With B3LYP-D4/C-PCM, we obtain for the first transition state in the aqueous cleavage of the Si-C bond of Si(OSiH3)(OH)2-CH3 (a cluster model of a low-k organosilicate) by HF with H3O⁺ (3 further explicit waters, etchant at 1 mol/L, its parts already together, associative path; at this point: Si-F forms and H transfer) a d(Si–C) for the bond to the leaving group of 1.845 angstrom, an unsigned wavenumber of the imaginary mode of 206 cm⁻¹, a forming Si–F bond distance of 2.262 angstrom and a forming bond–leaving group bond angle of 85 °. With HSE06 on r2SCAN geometries, we obtain for a metal with a share of the trapped electrons at an O vacancy (charge 0) in amorphous oxide of In and Zn in the atomic ratio 1:1 (remark: such values missed their lab check, which had only other elements; a learned potential made the glass; some sites may ionize in a larger cell; some sites aren't minima in HSE06; some sites include a lasting rearrangement of the glass) a ¹¹⁵In C_Q magnitude (mean of 26 In sites) of 243 MHz, a minimum magnitude of the ¹¹⁵In quadrupolar coupling constant C_Q over 26 In sites of 94 MHz, a ¹¹⁵In C_Q magnitude (max. of 26 In sites) of 442 MHz, a ¹¹⁵In C_Q magnitude std. dev. (1σ, 26 In sites) of 88 MHz, a mean abs(C_Q) of ¹¹⁵In bonded to 3 O (10 sites) of 273 MHz and a mean abs(C_Q) of ¹¹⁵In bonded to 4 O (10 sites) of 246 MHz. With HSE06 on r2SCAN geometries, we obtain for an O atom (bonded to 3 In; 2.69 Å from the defect) at interstitial H (charge -1; as a hydroxyl; nearest metals In at 2.6 Å, In at 2.7 Å, In at 2.9 Å, In at 3.2 Å and In at 3.2 Å) in glassy In2O3 (remark: such values missed their lab check; a learned potential made the glass; metals trap two of the electrons, and in HSE06 such forms are almost never as stable as charge +1; includes a lasting rearrangement of the glass) a ¹⁷O C_Q of 4.08 MHz. With PBEsol (partly with r2SCAN force constants) + T-matrix, we obtain for a W-on-Al substitution (W_Al) in sapphire (Al2O3) (neutral, 3 unpaired electrons) (remark: not checked against measurements; leaves out scattering by the defect's spin or reorientation) a ν_res, lowest resonant scattering frequency of phonons, sharp or broad, from phase shifts of 3.8 THz. Calculations on CoH(PF3)4 on Si-terminated CoSi2(111) with 4.0 preadsorbed CH3 per nm² (1.49 nm² cell) with rev-vdW-DF2 yield a maximum Co-P bond length within the adsorbate of 2.08 angstrom, a maximum F-P bond length within the adsorbate of 1.58 angstrom and an internal Co-H bond length of the adsorbate of 1.51 angstrom. Calculations on the dissociation of adsorbed IrF6 into adsorbed IrF5 and F on CH3-precovered Ir(211) (6.4 CH3 per nm²) (1.09 nm² cell) with RPBE//rev-vdW-DF2 yield an energy barrier for the surface reaction from the adsorbed initial state of 0.62 eV and a transition-state energy relative to the gas-phase reactant of -0.03 eV. Calculations on SiF3-OSiH3 + H3O⁺ (aq), TS3 of acid hydrolysis of Si-O, SiO2 cluster model (6 further explicit waters, etchant at 1 mol/L, associative path; at this point: H transfer) with B3LYP-D4/C-PCM yield a d(Si–O) for the bond to the leaving group of 1.848 angstrom and an unsigned wavenumber of the imaginary mode of 244 cm⁻¹. Calculations on a surface Ga atom (bonded to 3 O, and to N of the adsorbate; 1.4 Å below the adsorbate-free surface's top heavy atom) beside the adsorbed product of the step O-H* + O-Zr(C5H5)(NMe2)2* → (O)2Zr(C5H5)(NMe2)* + HNMe2 (earlier: ZrCp(NMe2)3 binds at O-H and loses NMe2 as HNMe2) on OH-terminated amorphous InGaZnO4 (6.9 OH nm⁻²) (coverage 0.86 per nm²) with HSE06 ΔSCF on r2SCAN+rVV10 geometries (remark: its lab check passed, but had no case like this; one small patch, and a learned potential made the glass; the surface is metastable, as it has a lower form; the product may have lower forms) yield a Ga 2p3/2 relative binding energy (substrate line set to zero) of 1.05 eV. With HSE06 on r2SCAN geometries, we obtain for an O atom (bonded to 1 Ga and 3 Zn; 3.71 Å from the defect) at an O vacancy (charge +2; the missing O was bonded to 2 In and 2 Zn; nearest metals Zn at 2.2 Å, In at 2.2 Å, Zn at 2.6 Å, In at 2.6 Å and Ga at 3.3 Å) in amorphous In-Ga-Zn oxide (In:Ga:Zn = 5:1:6) (remark: such values missed their lab check; a learned potential made the glass) a ¹⁷O C_Q of -2.01 MHz. Calculations on a free-standing 0.78 nm thick (111) film of OsAl (Pm-3m) (9 atomic layers, both faces Al-terminated, 300 K, current along [10-1]) with PBEsol on rescaled r2SCAN geometries (remark: not checked against measurements) yield a ballistic Landauer conductance per unit width at μ − E_F = -0.2 eV of 8.59 G₀/nm, a ballistic Landauer conductance per unit width at μ − E_F = -0.1 eV of 7.02 G₀/nm, a ballistic Landauer conductance per unit width at μ − E_F = +0.1 eV of 8.21 G₀/nm and a ballistic Landauer conductance per unit width at μ − E_F = +0.2 eV of 7.60 G₀/nm. Calculations on a ligand-exchange intermediate for Mo(CH2CHCH2)4(g) + AlCl3(g) → Mo(CH2CHCH2)3Cl(g) + Al(CH2CHCH2)Cl2(g) (singlet, with both the old and the new bonds) with ωB97X-D3(BJ) yield a ΔS with respect to the free reactants at 298 K and 1 bar of -153.8 J/(mol K) and a Hirshfeld charge of the first reactant fragment of 0.29 e. Calculations on the aqueous cleavage of the Mo-O bond of MoO2(OH)-OMoO2OH (a cluster model of MoO3) by HF2⁻ (3 further explicit waters, etchant at 1 mol/L, an alternative to the lowest path found, a path on which the metal first binds the new group) with PBE0-D3(BJ)/SMD//B3LYP-D4 (remark: this method missed its lab check; the metal has fewer neighbors than in many solids, so may react far more easily than its film; the metal may hold too few waters; ωB97M-V's barriers on metals are below measured ones; forms with a further bridge, which can be much lower, were left out) yield a Gibbs free energy of activation ΔG‡ at 25 °C for the greatest climb from the reactants or any previously reached minimum of 28.1 kJ mol⁻¹. With rev-vdW-DF2, we obtain for Me-amd adsorbed on Ru(10-15) precovered with 17.7 Si per nm² (1.69 nm² cell, Me-amd: N,N'-dimethylacetamidinate) (remark: the surface itself rearranges; the layer rearranges into a lower form than its reference; the layer is metastable) a shortest N–Si bond length between adsorbate and surface of 1.80 angstrom, a maximum C-N bond length within the adsorbate of 1.48 angstrom and a d_C–C of the adsorbed species of 1.50 angstrom. With r2SCAN, we obtain for an O atom (bonded to 2 Ga and 1 Zn; 3.21 Å from the defect) at interstitial H (charge -1; as H on metal; nearest metals Ga at 1.7 Å, Zn at 1.8 Å, Zn at 2.3 Å, Ga at 2.4 Å and Ga at 3.5 Å) in amorphous In-Ga-Zn oxide (In:Ga:Zn = 1:1:2) (remark: such values missed their lab check; a learned potential made the glass; usually not the lowest form at this charge) a ¹⁷O C_Q of 5.44 MHz and a quadrupolar asymmetry of 0.18. With PBEsol on HSE06 geometries, we obtain for a B–Al defect pair (B_Si–Al_Si) in 3C-SiC (3C polytype, charge -1, spin 1/2, about Cs symmetry, nucleus: Al with 4 C at 1.96 to 2.12 Å, part of the defect, 2.12 Å from the atom with the most spin) (remark: the isotropic part lacks core polarization) a ²⁷Al isotropic hyperfine coupling constant of -1.30 MHz and a b(²⁷Al) = (A_∥ − A_iso)/2 of 11.0 MHz. Calculations on Cl loss from adsorbed AlCl3 to give AlCl2* and Cl* on the Al/Rh termination of RhAl(110) in the presence of preadsorbed Rh (15.8 atoms nm⁻²) (1.01 nm² cell) with harmonic transition-state theory on optB88-vdW//rev-vdW-DF2 (remark: the same calculation in rev-vdW-DF2 missed its lab check on clean surfaces' barriers; may be too fast, as any rise to the separated fragments isn't counted) yield a reactive sticking coefficient at 300 °C (log10) of 0.0. With r2SCAN+rVV10, we obtain for an individual Pt adatom on Al(111) at +1.5% (tensile) in-plane biaxial strain (remark: this method missed its lab check on metal adatoms; the adatom is metastable, as it's lower once it enters or rearranges the surface) an E_b of the adatom relative to the free atom (negative = bound) of -6.509 eV. With TASK on r2SCAN+rVV10 geometries, we obtain for 2H-MoSe2 (space group P63/mmc) with C replacing 2.08% of the Se atoms (6.7×10²⁰ cm⁻³) (bulk layered crystal, periodic array of neutral dopants, at the undoped r2SCAN+rVV10 lattice, no spin-orbit coupling) (remark: not checked against measurements; one dopant per cell can't show mixed charge states) a number of free carriers per dopant atom in the host bands of 0.00. With r2SCAN+rVV10, we obtain for the reaction Si-C + HBr → Si-Br + H-C of one molecule with one Si-C bond in Si40C44H60 model of a-SiC:H at 42 at% H (at one 1.88 Å bond picked as typical, with the attacked Si bonded to 3 C and 1 Si, and the leaving C to 2 H and 2 Si at angles of 101°, 113° and 116° to the bond) (remark: this method missed its lab check on reaction energies; the glass is a bond-switching model) a reaction free energy (25 °C, 1 bar of each gas) of 0.88 eV, a reaction free energy (400 °C, 1 bar of each gas) of 1.44 eV and a reaction free energy (900 °C, 1 bar of each gas) of 2.16 eV. With r2SCAN, we obtain for a vacant O site near the interface of orthorhombic-phase HfO2(100) on amorphous Al2O3 (5.9 Å into the orthorhombic HfO2 from interface 1, at a site bonded to 3 Hf) (remark: one site in one model; a metastable level in HSE06; the defect moves or rebonds away from this site; the same calculation in HSE06 missed its lab check) an ε(+2/+1) − E_VBM (orthorhombic HfO2) of 4.45 eV. With r2SCAN+rVV10//rev-vdW-DF2, we obtain for the reaction Mo(PhEt)2* → Mo(PhEt)* + PhEt* on Mo(110) precovered with 4.6 O per nm² (1.75 nm² cell, PhEt: ethylbenzene) (remark: the same calculation in rev-vdW-DF2 missed its lab check on clean surfaces' barriers; the path may rise further; any barrier to entering the layer is left out; only an estimate, as no saddle converged) a transition-state energy relative to the gas-phase reactant of -1.27 eV. With LC-ωPBE-D3(BJ)/SMD//B3LYP-D4, we obtain for the aqueous cleavage of the In-N bond of In(OH)2(H2O)-NHIn(OH)2(H2O) (a cluster model of InN) by OH⁻ (3 further explicit waters, etchant at 1 mol/L, hydrolysis) (remark: this method missed its lab check; the metal has fewer neighbors than in many solids, so may react far more easily than its film; the metal may hold too few waters; ωB97M-V's barriers on metals are below measured ones; forms with a further bridge, which can be much lower, were left out) a Gibbs free energy of activation ΔG‡ at 25 °C for the greatest climb from the reactants or any previously reached minimum of 65.2 kJ mol⁻¹ and a log10 of the per-bond transition state theory rate in s⁻¹ at 25 °C in 1 M etchant of 1.4. With DD-PBE0 on HSE06 geometries, we obtain for a Zn–Hf defect pair (Zn_Al–Hf_Al) in AlN (charge -1, spin 1/2, about Cs symmetry) a total spin population on the Al atoms of 0.36 electrons, a total spin population on the Hf atoms of 0.32 electrons, a total spin population on the N atoms of 0.32 electrons and a total spin population on the Zn atoms of 0.00 electrons. Calculations on an O atom (neighbours Zn at 1.97 Å (which has 4 O), Zn at 2.04 Å (4 O), Zn at 2.04 Å (4 O), In at 2.26 Å (5 O); 2.97 Å from the defect) at an O vacancy with one H 2.4 Å away (charge 0; as H on metal; the missing O was bonded to 2 In and 1 Zn; the metals nearest to the vacant site are In at 1.8 Å, Zn at 1.8 Å, In at 2.4 Å, In at 3.1 Å and Zn at 3.7 Å) in amorphous oxide of In and Zn in the atomic ratio 1:2 with HSE06 on r2SCAN geometries (remark: a learned potential made the glass; this form is never the stable one in HSE06) yield a site-projected s spin magnetisation (PAW sphere) of 0.006 electrons and a p-electron spin moment of the atom within its PAW sphere of 0.078 electrons. Calculations on a Nb–F defect pair (Nb_Zr–F_O) in baddeleyite (ZrO2) (in its lowest form at each charge) with HSE06 (remark: not checked against measurements) yield a defect relaxation volume for q = 0 of 1.2 Å^3. With r2SCAN+rVV10, we obtain for the band of the antisymmetric C-H stretch of CH3 bonded to N (the 2nd highest in wavenumber of 3 such; 2 modes per cell) at the reacting site after the step SiMe2(NMe2)2 → SiMe2(NMe2)* + NMe2* on bare monoclinic HfO2(-111) (1.3 nm² cell) (remark: such values missed their lab check in r2SCAN+rVV10; the product may have lower forms) a harmonic wavenumber of the lowest mode in the band of 3034 cm⁻¹, a harmonic frequency ω of the band's highest-frequency mode of 3056 cm⁻¹, a harmonic IR band position for out-of-plane polarization of 3040 cm⁻¹ and a harmonic IR band position for light polarized parallel to the surface of 3054 cm⁻¹. With r2SCAN+rVV10 on rev-vdW-DF2 geometries, we obtain for an ordered monolayer of the phosphonic acid C7H9O3P (R-PO(OH)2 → RPO3H* + ½ H2, R = benzyl) on (111) face of bare rhodium (4.6 molecules per nm², 2 per cell) (remark: this kind of calculation missed its lab check; such changes were mostly too negative) a Φ_coated − Φ_uncoated of -1.77 eV. Calculations on a H–Li defect pair (H_i–Li_Ga) in β-Ga2O3 (C2/m, monoclinic) (charge 0, spin 1/2, on the Ga site with 4 O at a mean 1.84 Å, about C1 symmetry, nucleus: Ga with 4 O at 1.83 to 1.86 Å, 3.28 Å from the atom with the most spin) with r2SCAN on HSE06 geometries (remark: the isotropic part lacks core polarization; in a test radical the isotropic part was over 25% off the all-electron value) yield a Fermi contact term for ⁶⁹Ga of -23.2 MHz and a dipolar hyperfine coupling T(⁶⁹Ga) (A∥ = A_iso + 2T) of 0.67 MHz. Calculations on Al-for-W substitution at the CSL interface of tetragonal WSi2(110) and WC-type TaN(0001) (Ta-terminated) (one solute atom per 0.71 nm², matched at 4:9 surface cells, rotated by 0.2°, TaN strained by 3.1% and 2.3%) with r2SCAN (remark: not checked against measurements; an idealized interface, with no sites tried inside the TaN; the host has moments that may be an artifact; the conductor would break within itself first) yield a free-surface segregation energy (substitutional, bulk WSi2 reference, solute on the WSi2 fracture face, negative = binding) of -3.36 eV. Calculations on the recoil ejection of Au from the surface of bare Au(100) slab (kick along the outward normal to the Au atom, which has 8 Au-Au bonds to the surface and is outermost, 1.35 nm² cell at 0 K) with r2SCAN+rVV10 on r2SCAN geometries (remark: the same calculation in r2SCAN missed its lab check on differences between elements' cohesive energies) yield an energy to remove a neutral Au atom to infinity without relaxation of 4.35 eV. Calculations on Y on Ge's site in rutile GeO2 (P42/mnm) (charge 0, spin 1/2, about Cs symmetry, nucleus: O with 3 Ge at 1.88 to 1.93 Å, 2.58 Å from the atom with the most spin, mean of 2 alike) with DD-PBE0 on HSE06 geometries yield a ¹⁷O hyperfine coupling (A_xx + A_yy + A_zz)/3 of -7.21 MHz, a ¹⁷O dipolar hyperfine coupling T (A∥ = a_iso + 2T) of -7.79 MHz, a ¹⁷O quadrupolar coupling constant C_Q of 7.60 MHz and a spin-up minus spin-down electron count in the atom's Voronoi cell of 0.041 electrons. With transition-state theory on rev-vdW-DF2 with r2SCAN+rVV10's prefactor, we obtain for a single Bi adatom on bare InP(110) (remark: the same calculation in r2SCAN+rVV10 missed its lab check on barriers) a hopping rate per path in the second easiest direction at 25 °C of 4.8e-06 s⁻¹, a hopping rate per path in the second easiest direction at 100 °C of 0.017 s⁻¹, a hopping rate per path in the second easiest direction at 250 °C of 200 s⁻¹ and a hopping rate per path in the second easiest direction at 400 °C of 35000 s⁻¹.